With r2SCAN on HSE06 geometries, we obtain for Si on Hf's site next to Ti on Hf's site in HfO2 (Pca21) (charge +1, spin 1/2, about C1 symmetry) (remark: a lower, rearranged state exists; the electron may be partly the host's own) a total spin-up minus spin-down population of the Hf atoms of -0.01 electrons, a total spin-up minus spin-down population of the O atoms of 1.03 electrons, a total spin-up minus spin-down population of the Si atoms of -0.01 electrons and a total spin-up minus spin-down population of the Ti atoms of 0.00 electrons.